First-principles data

scalar-relativistic r²SCAN gives an isolated system of one neutral neon atom and one neutral zirconium atom (lowest-energy electronic solution found, classical scattering integral over the repulsive part of the pair potential, Ne impact on Zr at rest, energy as E_lab) (remark: not checked against measurements) a nuclear stopping cross section (at 122 eV) of 112 eV Å², a nuclear stopping cross section (at 366 eV) of 193 eV Å², a nuclear stopping cross section (at 1221 eV) of 325 eV Å² and a nuclear stopping cross section (at 3664 eV) of 443 eV Å².
scalar-relativistic r²SCAN gives an isolated system of one neutral chlorine atom and one neutral lutetium atom (lowest-energy electronic solution found, classical scattering integral over the repulsive part of the pair potential, Lu impact on Cl at rest, energy as E_lab) (remark: not checked against measurements) a nuclear stopping cross section (at 594 eV) of 684 eV Å², a nuclear stopping cross section (at 1781 eV) of 1260 eV Å², a nuclear stopping cross section (at 5936 eV) of 2210 eV Å² and a nuclear stopping cross section (at 17807 eV) of 3430 eV Å².